hexagonal U3O8, input structure in space group P-62m by MACE-MPA-0 (machine-learned potential) -> energy relative to the Cmmm structure -0.47 meV/atom
monoclinic Ni2Ag2Cu3Al3 (space group Cm), at p = 3 GPa by EAM (force field) -> volume 15 Å³/atom